## wurtzite GaN (#186), Fe_Ga–V_Ga pair, charge -2, spin 3, about C1 symmetry, nucleus: Ga with 4 N at 1.86 to 1.98 Å, 3.13 Å from the atom with the most spin, mean of 2 alike
hybrid DFT (HSE06) results
remark: the isotropic part lacks core polarization
⁶⁹Ga A-tensor eigenvalue of least magnitude: 11.3 MHz
middle principal value of A(⁶⁹Ga) by magnitude: 11.7 MHz
gallium-69 hyperfine parameter along the principal axis of strongest coupling: 15.8 MHz